Mg1 O2 Zn1 (Pmc2$_{1}$), N$_\text{i}$ center, ordered compound, μ$_{i}$ set to the pure elements by HSE (remark: a lower state may be missing; not checked against measurements) -> defect formation enthalpy with the Fermi energy at midgap 3.96 eV, favoured charge state with the Fermi energy at the middle of the band gap 1 e, formation energy (charge +3, Fermi level at VBM) 0.48 eV, formation energy (charge +1, Fermi level at VBM) 2.03 eV, formation energy (charge 0, Fermi level at VBM) 4.42 eV, formation energy (charge -1, Fermi level at VBM) 8.01 eV
β-Ga$_{2}$O$_{3}$, Si$_\text{O}$ center, 4i site, CN = 3 (Ga), d$_{avg}$ = 1.87 Å, each μ equal to that of the pure element by HSE (remark: an unsure finite-size correction; not checked against measurements) -> defect formation enthalpy with the Fermi energy at midgap 2.09 eV, favoured charge state with the Fermi energy at the middle of the band gap 6 e, formation energy (charge +6, Fermi level at VBM) -10.52 eV
trigonal YOF, Se$_\text{F}$ center, Δμ$_{i}$ = 0 for all elements, relative to the elemental phases by rev-vdW-DF2 with HSE06 band edges (remark: not checked against measurements) -> defect formation enthalpy with the Fermi energy at midgap 7.67 eV, favoured charge state with the Fermi energy at the middle of the band gap -1 e
rutile MgF$_{2}$, Fe$_\text{i}$ center, Δμ$_{i}$ = 0 for all elements, relative to the elemental phases by r2SCAN with HSE06 band edges (remark: a lower state may be missing; an unsure finite-size correction; not checked against measurements) -> defect formation enthalpy with the Fermi energy at midgap 3.06 eV, favoured charge state with the Fermi energy at the middle of the band gap 2 e
rhombohedral Bi2Te3 (R-3m), interstitial Zn, with the pure elements as reservoirs by rev-vdW-DF2 with HSE06 band edges (remark: a lower state may be missing; not checked against measurements) -> defect formation enthalpy with the Fermi energy at midgap 0.16 eV, favoured charge state with the Fermi energy at the middle of the band gap 2 e
Al4 As1 Sb3 (P$\bar{4}$3m), Co$_\text{Al}$ center, ordered compound, μ$_{i}$ set to the pure elements by HSE (remark: a hybrid suits this metal reservoir poorly; not checked against measurements) -> defect formation enthalpy with the Fermi energy at midgap 0.88 eV, favoured charge state with the Fermi energy at the middle of the band gap -1 e, formation energy (charge -1, Fermi level at VBM) 1.59 eV
MgAl2O4 spinel (Fd-3m), W on Mg's site, with the pure elements as reservoirs by HSE (remark: a hybrid suits this metal reservoir poorly; not checked against measurements) -> defect formation enthalpy with the Fermi energy at midgap 6.23 eV, favoured charge state with the Fermi energy at the middle of the band gap 2 e, formation energy (charge +4, Fermi level at VBM) -5.07 eV, formation energy (charge +3, Fermi level at VBM) -3.29 eV, formation energy (charge +2, Fermi level at VBM) -0.95 eV, formation energy (charge +1, Fermi level at VBM) 3.45 eV
Al1 Ga1 Sb2 (P$\bar{4}$m2), B$_\text{Al}$ center, ordered compound, μ$_{i}$ set to the pure elements by HSE (remark: not checked against measurements) -> defect formation enthalpy with the Fermi energy at midgap 1.95 eV, favoured charge state with the Fermi energy at the middle of the band gap 0.00 e, formation energy (charge 0, Fermi level at VBM) 1.95 eV
Cd1 Mg3 Te4 (P$\bar{4}$3m), Cu$_\text{Cd}$ center, ordered compound, μ$_{i}$ set to the pure elements by rev-vdW-DF2 with HSE06 band edges (remark: not checked against measurements) -> defect formation enthalpy with the Fermi energy at midgap 1.15 eV, favoured charge state with the Fermi energy at the middle of the band gap -1 e
Al3 Ga1 P4 (P$\bar{4}$3m), As$_\text{Ga}$ center, ordered compound, μ$_{i}$ set to the pure elements by r2SCAN with HSE06 band edges (remark: not checked against measurements) -> defect formation enthalpy with the Fermi energy at midgap 2.53 eV, favoured charge state with the Fermi energy at the middle of the band gap 1 e
Ga3AlP4 (P-43m), interstitial Au, an ordered alloy, with the pure elements as reservoirs by r2SCAN with HSE06 band edges (remark: a lower state may be missing; not checked against measurements) -> defect formation enthalpy with the Fermi energy at midgap 3.00 eV, favoured charge state with the Fermi energy at the middle of the band gap 1 e
wurtzite BeO, Sr$_\text{Be}$ center, Δμ$_{i}$ = 0 for all elements, relative to the elemental phases by rev-vdW-DF2 with HSE06 band edges (remark: not converged with the cell's size; not checked against measurements) -> defect formation enthalpy with the Fermi energy at midgap 5.66 eV, favoured charge state with the Fermi energy at the middle of the band gap 0.00 e
MgZn7Se8 (F-43m), interstitial Fe, an ordered alloy, with the pure elements as reservoirs by rev-vdW-DF2 with HSE06 band edges (remark: a lower state may be missing; not checked against measurements) -> defect formation enthalpy with the Fermi energy at midgap 2.54 eV, favoured charge state with the Fermi energy at the middle of the band gap 1 e
Aurivillius-phase SrBi$_{2}$Ta$_{2}$O$_{9}$ (Cmc2$_{1}$), Fe$_\text{Ta}$ center, Δμ$_{i}$ = 0 for all elements, relative to the elemental phases by r2SCAN with HSE06 band edges (remark: not checked against measurements) -> defect formation enthalpy with the Fermi energy at midgap 7.11 eV, favoured charge state with the Fermi energy at the middle of the band gap -2 e
S3 Se1 Zn4 (P$\bar{4}$3m), Si$_\text{i}$ center, ordered compound, μ$_{i}$ set to the pure elements by rev-vdW-DF2 with HSE06 band edges (remark: a lower state may be missing; not checked against measurements) -> defect formation enthalpy with the Fermi energy at midgap 3.96 eV, favoured charge state with the Fermi energy at the middle of the band gap 2 e
cubic Sc2O3 (Ia-3), substitutional Na impurity at the Sc site, 8a site, 6-fold coordinated by O, average neighbour distance 2.12 Å, with elemental reservoirs by rev-vdW-DF2 with HSE06 band edges (remark: not checked against measurements) -> defect formation enthalpy with the Fermi energy at midgap 5.64 eV, favoured charge state with the Fermi energy at the middle of the band gap -2 e